First-principles data

crystal	system	method	remark	intrinsic switching field from the maximum slope of the energy path, forward [MV/cm]	Ec (intrinsic, max. path slope, backward) [MV/cm]
wurtzite AlN with 16.7% Mg and 16.7% Si on the cation sublattice	(0001) film at -2% biaxial strain, one quasi-random Al32Mg8Si8N48 cell, uniform polarization reversal through the layered hexagonal structure	r2SCAN+rVV10	this method missed its lab check; real films switch at far lower fields	46.9	48.1
polar Pca2₁ phase of ZrO2 with 3.12 cat.% Zn and compensating vacancies on 1.56% of O sites	(111) film at +2% biaxial strain, one quasi-random Zr31ZnO63 cell, uniform polarization reversal through the tetragonal structure	r2SCAN+rVV10	this method missed its lab check; real films switch at far lower fields	5.4	5.3
Y,Ta-codoped polar orthorhombic Hf0.5Zr0.5O2 (Pca2₁) with 6.25% Y and 6.25% Ta on the cation sites	(001) film at +2% biaxial strain, one quasi-random Hf14Zr14Y2Ta2O64 cell, uniform polarization reversal with the polar and spacer layers swapping roles	r2SCAN+rVV10	this method missed its lab check; the path passes a structure below both polar states; real films switch at far lower fields	25.6	23.2
polar Pca2₁ phase of Hf0.5Zr0.5O2 with 3.12 cat.% Ba and compensating vacancies on 1.56% of O sites	(111) film at 0% biaxial strain, one quasi-random Zr16Hf15BaO63 cell, uniform polarization reversal with oxygen crossing the cation planes, through Pbcm	PBEsol	the same calculation in r2SCAN+rVV10 missed its lab check; real films switch at far lower fields	18.2	16.8
Ba,Mo-codoped polar orthorhombic HfO2 (Pca2₁) with 6.25% Ba and 6.25% Mo on the cation sites	stress-free, one quasi-random Hf28Ba2Mo2O64 cell, uniform polarization reversal with the polar and spacer layers swapping roles	r2SCAN	the same calculation in r2SCAN+rVV10 missed its lab check; real films switch at far lower fields	3.4	6.5